DFT results

MgPt2Si in P6_3/mmc by DFT-r2SCAN → theoretical density 11.57 g/cc, cohesive energy 5.23 eV atom⁻¹, density of states at the Fermi level 0.32 per eV per atom
Os4B5 in P6_3/mmc by DFT-r2SCAN → theoretical density 15.22 g/cc, formation energy ΔE_cp relative to the most competing phases -6 meV per atom, cohesive energy 7.32 eV atom⁻¹, density of states at the Fermi level 0.18 per eV per atom
wurtzite magnesium telluride by DFT-r2SCAN → theoretical density 3.73 g/cc, formation energy ΔE_cp relative to the most competing phases -526 meV per atom, cohesive energy 3.05 eV atom⁻¹; vs measured: density 3.85 g/cm³ (wurtzite); MgTe (phase not stated): cohesive energy 2.96 eV per atom (heats of formation)
D03-ordered triiron aluminide by DFT-r2SCAN → theoretical density 6.67 g/cc, cohesive energy 4.54 eV atom⁻¹, density of states at the Fermi level 1.13 per eV per atom; vs measured: density 6.7 g/cm³
Na2PbZnO4 in P2/m by r2SCAN+rVV10 → theoretical density 6.66 g/cc, cohesive energy 3.84 eV atom⁻¹
Th4CuAl7 in P-6m2 by DFT-r2SCAN → theoretical density 7.07 g/cc, formation energy ΔE_cp relative to the most competing phases 14 meV per atom, cohesive energy 4.86 eV atom⁻¹, density of states at the Fermi level 0.50 per eV per atom
orthorhombic dicobalt phosphide by DFT-r2SCAN → theoretical density 7.75 g/cc, formation energy ΔE_cp relative to the most competing phases 50 meV per atom, cohesive energy 4.69 eV atom⁻¹, density of states at the Fermi level 0.26 per eV per atom; vs measured: density 7.55 g/cm³ (theoretical density)
NaCuZnS2 in P3m1 by DFT-r2SCAN → theoretical density 3.96 g/cc, formation energy ΔE_cp relative to the most competing phases 25 meV per atom, cohesive energy 3.33 eV atom⁻¹
RuRhAs2 in Pmn2_1 by DFT-r2SCAN → theoretical density 9.53 g/cc, formation energy ΔE_cp relative to the most competing phases -1 meV per atom, cohesive energy 4.82 eV atom⁻¹, density of states at the Fermi level 0.23 per eV per atom
YbAu2 in I4/mmm by r2SCAN+rVV10 → theoretical density 15.42 g/cc, formation energy ΔE_cp relative to the most competing phases -35 meV per atom, cohesive energy 4.11 eV atom⁻¹, density of states at the Fermi level 1.52 per eV per atom
CrGa4 in Im-3m by DFT-r2SCAN → theoretical density 6.26 g/cc, formation energy ΔE_cp relative to the most competing phases -54 meV per atom, cohesive energy 3.07 eV atom⁻¹, density of states at the Fermi level 0.08 per eV per atom
lithium calcium phosphate in I-4 by r2SCAN+rVV10 → theoretical density 3.00 g/cc, cohesive energy 5.61 eV atom⁻¹
BaAc2ZnO5 in I4/mcm by DFT-r2SCAN → theoretical density 8.25 g/cc, formation energy ΔE_cp relative to the most competing phases -4 meV per atom, cohesive energy 5.76 eV atom⁻¹
Hf2Ni3Ge4 in Cmce by DFT-r2SCAN → theoretical density 10.51 g/cc, formation energy ΔE_cp relative to the most competing phases 81 meV per atom, cohesive energy 5.20 eV atom⁻¹, density of states at the Fermi level 0.42 per eV per atom
schiavinatoite (NbBO4) by r2SCAN+rVV10 → theoretical density 5.26 g/cc, formation energy ΔE_cp relative to the most competing phases -73 meV per atom, cohesive energy 6.94 eV atom⁻¹; vs measured: density 5.27 g/cm³ (zircon type, X-ray density)
ReIrCd2B2 in P-3m1 by r2SCAN+rVV10 → theoretical density 12.53 g/cc, cohesive energy 5.34 eV atom⁻¹, density of states at the Fermi level 0.31 per eV per atom
Ta2TcRhAs2 in P2_1/m by DFT-r2SCAN → theoretical density 12.83 g/cc, formation energy ΔE_cp relative to the most competing phases 148 meV per atom, cohesive energy 5.98 eV atom⁻¹, density of states at the Fermi level 0.30 per eV per atom
TaO(AsO4) in Pnma by DFT-r2SCAN → theoretical density 5.05 g/cc, cohesive energy 5.79 eV atom⁻¹
orthorhombic germanium selenide by r2SCAN+D4 → theoretical density 5.22 g/cc, formation energy ΔE_cp relative to the most competing phases 18 meV per atom; vs measured: density 5.6 g/cm³
RbBa2TaO5 in I4/mcm by DFT-r2SCAN → theoretical density 6.00 g/cc, cohesive energy 5.83 eV atom⁻¹
NaPa4 in P4/nmm by DFT-r2SCAN → theoretical density 11.51 g/cc, cohesive energy 5.08 eV atom⁻¹, density of states at the Fermi level 2.025 per eV per atom
Sr2AlH4I3 in P2_1 by r2SCAN+rVV10 → theoretical density 3.65 g/cc, formation energy ΔE_cp relative to the most competing phases 44 meV per atom, cohesive energy 3.13 eV atom⁻¹
Ba3Ga3SiH in Imm2 by r2SCAN+rVV10 → theoretical density 4.92 g/cc, formation energy ΔE_cp relative to the most competing phases 91 meV per atom, cohesive energy 3.37 eV atom⁻¹, density of states at the Fermi level 0.56 per eV per atom
Al23O27N5 in R3m by DFT-r2SCAN → theoretical density 3.70 g/cc, formation energy ΔE_cp relative to the most competing phases 54 meV per atom, cohesive energy 6.28 eV atom⁻¹; vs measured: Al23O27N5 (γ-AlON (spinel), Fd-3m): density 3.68 g/cm³ (ceramic, sintered, 99.7% dense, 0.5 wt% Y2O3 additive)